According to r2SCAN meta-GGA, LiTiO(PO$_4$) (lithium titanyl phosphate) in P2$_1$/c, no. 14 has a ΔE$_f$ of -2.82 eV per atom. At the the study of a defect (r2SCAN, against HSE06's band edges, with one trapped carrier's self-interaction removed) level, Si on V's site in Al2RhV3O12 in C2/m shows an acceptor-related emission peak energy of 1.61 eV and a classical carrier capture barrier ΔE$_b$ of 0.64 eV. According to DFT (PBEsol), Ti on 1-plane Si on GaP(110) has a common logarithm of the midgap density of states (DOS) of 14.08 per eV and cm² and a W$_{sep}$ of 3.18 J/m². According to r2SCAN+rVV10, NaTaF6 in R-3 has a computed E$_g$^dir of 7.24 eV. According to r2SCAN+rVV10, a (130)-oriented La$_2$ThBi$_3$ surface in Immm, no. 71 has a surface energy γ of 0.70 J/m². According to B3LYP-D3(BJ), tris(dimethylamino)silane (TDMAS) at 100 °C has a reaction energy E$_{rxn}$ on the oxide substrate of -0.83 eV. According to DFT (PBE), the (001) surface of CaSb$_2$ (calcium diantimonide) in P2$_1$/m, no. 11 has a surface energy γ of 0.39 J/m². Experiment gives GaTeCl (phase not stated) a density of 4.17 g/cm³. At the r2SCAN+rVV10 level, GaTeCl in P3m1, no. 156 shows a crystal density of 4.21 g/cm^3, a signed distance to the hull of all other phases (positive above) of 32 meV atom⁻¹ and an atomisation energy per atom of 3.13 eV per atom. At the DFT (PBE) level, Pt$_2$Pb in Fd$\bar{3}$m, no. 227 shows a computed bandgap energy of 0.00 eV. At the r2SCAN meta-GGA level, a (103)-oriented ScCu$_2$ surface in I4/mmm, no. 139 shows a surface energy γ of 1.78 J/m². At the VASP (PBEsol with hybrid band edges) level, CuGaSe2, doped with 10^18 cm⁻³ N, grown at 575 °C with anion share 0.9 and copper share 1 shows a common logarithm of the number of holes per cubic centimeter of 17.58, an acceptor ionisation energy of 0.0408 eV and a log10 of the compensating charge density in cm⁻³ of 18.59. At the r2SCAN meta-GGA level, LaEuAl4 in F-43m shows a crystal density of 5.02 g/cm^3, a signed distance to the hull of all other phases (positive above) of -4 meV atom⁻¹, an atomisation energy per atom of 3.91 eV per atom and a total DOS at the Fermi energy of 0.52 per eV per atom. At the r2SCAN+rVV10 level, KBCl$_4$ (potassium tetrachloroborate) in I$\bar{4}$2m, no. 121 shows a computed E$_g$^dir of 6.14 eV. At the r2SCAN meta-GGA level, the (101) surface of AcPtSi in I41md shows a surface energy γ of 1.20 J/m². According to r2SCAN meta-GGA, K$_2$Zn$_2$BeO$_4$ in P$\bar{1}$, no. 2 has a ΔE$_f$ of -1.85 eV per atom. At the r2SCAN meta-GGA level, Pd4Bi in I4/m shows a crystal density of 12.59 g/cm^3, a signed distance to the hull of all other phases (positive above) of 3 meV atom⁻¹, an atomisation energy per atom of 3.95 eV per atom and a total DOS at the Fermi energy of 0.51 per eV per atom. According to r2SCAN+rVV10, a (111)-oriented half-Heusler YbPtBi surface has a surface energy γ of 1.24 J/m². At the r2SCAN meta-GGA level, Ag$_2$ZnI$_4$ (silver tetraiodozincate) in I$\bar{4}$, no. 82 shows a crystal density of 5.21 g/cm^3, a signed distance to the hull of all other phases (positive above) of -1 meV atom⁻¹ and an atomisation energy per atom of 2.23 eV per atom. According to r2SCAN meta-GGA, RbPd$_2$P$_2$ in P4/mmm, no. 123 has a ΔE$_f$ of -0.49 eV per atom. At the HSE06 hybrid DFT level, HoWO$_4$Cl in C2/m, no. 12 (remark: 4f levels left out) shows a computed bandgap energy of 4.57 eV. According to DFT (PBE), F–Si(NH)–S–Si–CN dimers has a strain and steric energy penalty of 1.60 eV per dimer and an ionisation potential of 7.20 eV. At the r2SCAN-D4 level, the SiH$_2$BrI structure shows a lattice energy of 49.4 kJ/mol, a molar volume of 72.6 cm³/mol and a ρ$_{calc}$ of 3.26 g/cm^3. According to PBE saddle and defect formation energies, Al–0.11 at.% Ni alloy (200 nm grain size, Σ5(310) GBs) has a self-diffusion activation energy in the solute-covered boundary of 1.07 eV. At the r2SCAN+rVV10 level, TlZrSe$_2$ in P$\bar{3}$m1, no. 164 shows a net magnetization of 0.00 μB/atom. According to vdW-DF-cx, the (100) surface of LuTeCl in C2/m has an ionization potential (IP) of 5.67 eV. At the r2SCAN+rVV10 level, NaLiMg$_2$Cl$_6$ in C2/m, no. 12 shows a STH binding energy of 0.90 eV and a STH level depth of 2.53 eV. At the r2SCAN meta-GGA level, Mn$_4$Al$_5$Sn in P4/nmm, no. 129 shows a ΔE$_f$ of -0.21 eV per atom. According to r2SCAN meta-GGA, Ba$_3$Er$_2$O$_5$Te in P4/mmm, no. 123 has a crystal density of 6.96 g/cm^3 and a signed distance to the hull of all other phases (positive above) of 7 meV atom⁻¹. At the r2SCAN meta-GGA level, hexagonal lithium potassium sulfate shows a net magnetization of 0.00 μB/atom. According to r2SCAN meta-GGA, HfZrO4 in P21 has an average volume per atom of 11.3 Å³ per atom. At the DFT code (r2SCAN) level, 4H-SiC, doped with 10^18.7 cm⁻³ Al, grown at 1500 °C with anion share 1 shows a common logarithm of the number of holes per cubic centimeter of 17.99 and a supersaturation expressed as a chemical potential difference of -0.820 eV. When AgIn5S8 (Fd-3m) is measured, the band gap is 1.8 eV (Pt-loaded photocatalyst). At the HSE06 hybrid DFT level, AgIn$_5$S$_8$ in F$\bar{4}$3m, no. 216 shows a computed bandgap energy of 0.95 eV.